At the PBEsol level, Si: silicon with 3 N and 1 Si added, in charge state +1, structure cbab7b shows an E_rel (start = 0) of 3.04 eV.

According to PBEsol, HfO2: polar orthorhombic HfO2 with 1 C, 1 Ti and 1 H added, and 1 Hf removed, in charge state +1, structure de325a has an E_rel (start = 0) of 0.50 eV.

According to PBEsol, MgO: MgO with 1 C, 2 O, 1 Ti and 1 H added, and 1 Mg removed, in charge state +1, structure 6dda34 has an E_rel (start = 0) of -10.69 eV.

At the PBEsol level, Ru: the Ru(0001) surface with 3 N and 3 H added, and 1 Ru removed, structure bd7e02 shows an E_rel (start = 0) of -0.09 eV.

According to DFT (r2SCAN), C: diamond with 1 B and 1 S added, and 4 C removed, structure 2dc042 has an E_rel (start = 0) of -0.94 eV.

According to PBEsol, SiC: 4H-SiC with 2 C added and 1 Si removed, structure 2f59ba has an E_rel (start = 0) of -0.01 eV.

According to DFT (r2SCAN), Cu: the Cu(100) surface with 1 Cu, 1 O and 1 H added, structure 43f370 has an E_rel (start = 0) of -0.31 eV.

According to PBEsol, MoS2: monolayer MoS2 with 1 Cl and 1 H added, and 1 S removed, structure 8d2682 has an E_rel (start = 0) of 0.44 eV.